Within HSE06 on r2SCAN geometries, a Ga atom (bonded to 4 O at 1.82 to 1.94 Å) in low-density a-InGaZnO4 (ρ = 5.53 g/cm³) (defect-free, quenched sample 2) (remark: such values missed their lab check; a learned potential made the glass) is found to have a C_Q(⁷¹Ga) of 18.3 MHz.